Calculations on HfZrGeSi [P4/mmm, No. 123] with PBEsol yield an elastic stiffness coefficient c13 of 36.61 GPa, an elastic stiffness coefficient c33 of 296.1 GPa, an elastic stiffness coefficient c44 of 22.00 GPa, an isotropically averaged Drude plasma energy of 2.587 eV, an intraband plasma frequency ωp (E ∥ ab) of 2.601 eV and a directionally averaged resistivity–mean free path product of 36.19 10⁻¹⁶ Ω m².
Calculations on Y₂InN₃ [P3̄m1, No. 164] with optB88-vdW yield a theoretical band gap of 1.3 eV.
Calculations on TiWPtCu [P4mm] with r2SCAN yield an electronic DOS in a window of about ±0.2 eV centered on the Fermi energy of 0.955 states/eV per atom, a mean Fermi velocity ⟨vF⟩ of 2.241 10⁵ m/s, an isotropically averaged Drude plasma energy of 3.482 eV, an intraband plasma frequency ωp (E ∥ ab) of 3.810 eV, a bare c-axis plasma frequency ωp,c of 2.708 eV and a directionally averaged resistivity–mean free path product of 10.75 10⁻¹⁶ Ω m².
With r2SCAN, we obtain for TiNb₂CN₂ [I4/mmm, No. 139] a ΔHf of -1.2 eV atom⁻¹.
Calculations on Hf2ZrC2N [P-3m1] with PBEsol yield a ΔHf of -1.4 eV atom⁻¹.
Calculations on Li₆BiSb [P4/mmm, No. 123] ((1+1) SL) with PBEsol yield an electron effective mass of 0.34 m₀.
With PBEsol, we obtain for ZrSc3Ru4 [Im-3m] a V/N of 16 Å3/atom.
With HSE06@PBE, we obtain for In₂AlP₂As [I4̄m2, No. 119] a theoretical band gap of 1.6 eV.